DFT results

orthorhombic OsAl2 (space group Immm) was studied in WC, where its density of states within about 0.4 eV of the Fermi level equals 0.672 states/eV per atom and its largest spin moment on one atom equals 0.000 μB.
Within PBEsol, monoclinic TaNbO5 (space group Pm) is found to have a computed smallest direct gap of 2.361 eV.
Within PBE, CaBe2Ge2-type SrPd2Sb2 is found to have a formation energy of -0.76 eV/atom.
cubic Mg2AgZn (space group Fm-3m) (external pressure of 8 GPa) was studied in PET-OMAD-S (machine-learned potential) (remark: without LO-TO splitting), where its highest zone-center phonon equals 291 cm-1.
Within PBE, monoclinic Zr2NbV2Re (space group C2/m) (remark: without LO-TO splitting) is found to have a highest zone-center phonon of 317 cm-1.
hexagonal Al2NP (space group P-6m2) was studied in LDA, where its hole mass (harmonic mean over directions) equals 1.102 m_e.
Within PBE+D3(BJ), rhombohedral Ga4Se3S (space group R3m) is found to have a volume of 23.7 Å³/atom.
trigonal Cd4S2SeTe (space group P3m1) (P3m1 atomic arrangement with 30% mixed pairs) was studied in r²SCAN+D3(BJ) (remark: doubtful: it includes the strain energy of another functional's geometry), where its energy relative to the P3m1 order with 40% unlike pairs equals -0.906 meV/atom.
NaSr2O6I (space group Fm-3m) was studied in SCAN, where its electron effective mass equals 0.50 m_e.
monoclinic VTi3Si2Ge2 (space group Pm) ((010)-plane biaxial strain: -1.2%) was studied in vdW-DF-cx, where its density of states within about 0.2 eV of the Fermi level equals 0.526 states/eV per atom, its energy relative to the unstrained cell equals 3.366 meV/atom and its mean in-plane stress, positive in tension equals -3.093 GPa.
Within AM05, hexagonal Ru3Si2 (space group P-6m2) is found to have a density of states within about 0.2 eV of the Fermi level of 1.048 states/eV per atom.
Within PW91, trigonal ScCu2InO4 (space group P312) (remark: doubtful: it includes the strain energy of another functional's geometry) is found to have a formation energy of -1.76 eV/atom.
Within SevenNet-0 (machine-learned potential), monoclinic VTaNbO6 (space group C2/m) is found to have a volume of 12.1 Å³/atom.
tetragonal ZrO2 (external pressure of 2.5 GPa) was studied in PBEsol, where its electron effective mass equals 0.74 m_e.
Within SevenNet-l3i5 (machine-learned potential), PrAu2Al2 (space group P4/nmm) (-0.75% biaxial strain in the (110) plane) is found to have an energy relative to the unstrained cell of 0.663 meV/atom and a mean in-plane stress, positive in tension of -0.676 GPa.
trigonal HfMoN2 (space group P-3m1) was studied in PBE (remark: doubtful), where its density of states within about 0.2 eV of the Fermi level equals 0.284 states/eV per atom.